[HSE06] AlBN₂ [#115], neutral N-site vacancy (VN) (next to 2 Al and 2 B), calculated in a cell of 32 atoms (remark: doubtful): computed largest energy gap near the Fermi level = 2.478 eV, cell spin magnetic moment = 0.000 μB, highest spin moment of any atom = 0.000 μB
[LDA] YCo₂Zn [#160]: magnetization M = 0.21 μB/atom
[MVS] BaPtAuBi2 [P21/m], (100) surface, 10.0 Å film: density of states within about 0.2 eV of the Fermi energy = 0.376 states/eV per atom
[HSE06] TiNbSi [#46] (remark: doubtful: it includes the strain energy of another functional's geometry): enthalpy of mixing ΔH_mix from the I4/mcm end members Ti₂Si and Nb₂Si = -24.14 meV atom⁻¹
[TM] K2MnI5 [I4mm] (remark: doubtful: it includes the strain energy of another functional's geometry): E_form = -1.11 eV atom⁻¹
[LDA] CaPtH₄, slab model of the (001) surface, ~10 Å thick, indexed on the ordered crystal's axes, outermost H replaced by F: electron affinity χ = 3.38 eV
[HSE06] CaV2O6 [C2/c], Ti substituting for V, 1 in 8: computed largest energy gap near the Fermi level = 2.595 eV, computed HOMO-LUMO gap = 2.595 eV, cell spin magnetic moment = 1 μB, highest spin moment of any atom = 0.814 μB
[HSE06] SrLaTeSe [#160], (112̄0)-oriented surface, thickness t = 11.0 Å: vacuum work function = 2.24 eV